Simulation summary

clean Ir(111), surface Ir atom (bonded to 9 Ir, and to Cl and Mo of the adsorbate; 0.1 Å above the adsorbate-free surface's top heavy atom) beside the adsorbed product of the step MoCl5 → MoCl4* + Cl*, coverage 0.98 per nm² / r²SCAN ΔSCF on r²SCAN+rVV10 geometries (remark: its lab check passed, but had no case like this; the product may have lower forms) / binding energy of the Ir 4f7/2 photoemission line (zero at the Fermi level, calibrated using one measured line): 60.49 eV / ΔE_B(Ir 4f7/2) relative to the substrate line: -0.32 eV / initial-state contribution to the substrate-referenced iridium 4f7/2 binding-energy shift: -0.35 eV / Ir 4f7/2 final-state shift vs. the substrate line: 0.03 eV